Simulation summary

Crystal & Space group & Case & Method & Remark & Result \\
\hline
BaMg$_{2}$P$_{2}$ & #139 & (103) surface plane, Mg termination above P, from the bulk band edges & r²SCAN & - & electron affinity 2.83 eV \\
YScO$_{3}$ (yttrium scandate) & #62 & antisite Sc on the Y sublattice ($\mathrm{Sc_{Y}}$) & r2SCAN with HSE06 band edges & further charges may be stable & zero phonon line (hole capture at charge -1) 5.43 eV; relaxation energy (hole capture at charge -1) 1.06 eV; mean phonon energy (hole capture at charge -1) 57 meV; classical barrier to nonradiative capture (hole capture at charge -1) 4.52 eV; emission peak if radiative (hole capture at charge -1) 4.37 eV; emission width at 300 K (hole capture at charge -1) 0.65 eV \\
Cs$_{3}$Al$_{2}$Sb$_{3}$ & #11 & substitutional C impurity at the Sb site ($\mathrm{C_{Sb}}$), 2e site (0.32, 0.25, 0.46) & HSE06 & - & transition level above valence band (+1/-1) 0.52 eV; transition level below conduction band (+1/-1) 0.74 eV \\
Mo$_{5}$B$_{2}$P & #140 & (101) surface plane, half a layer of P termination above Mo & r²SCAN & - & work function 4.39 eV \\
NaPdBr4 & P21/c & - & r2SCAN+rVV10 & - & exfoliation energy 15.0 meV/Å²; exfoliation energy 69 meV/atom; layer ionisation energy 6.77 eV; layer electron affinity 5.98 eV \\
Sc2Cr4Al3C3 & C2/c & (110) surface, ending in CrC over Cr & r²SCAN & - & work function 4.16 eV \\
β-silicon nitride & - & Ge–O defect pair ($\mathrm{Ge_{Si}}$–$\mathrm{O_{N}}$) & HSE06 & the host may rearrange around O_N(0) & binding energy (positive if they attract) (between neutral defects) 0.93 eV \\
BaNi$_{2}$Si$_{2}$ & #63 & (111) surface plane, Si termination above Ni & r²SCAN & - & tensile surface stress averaged over directions 0.0 N/m \\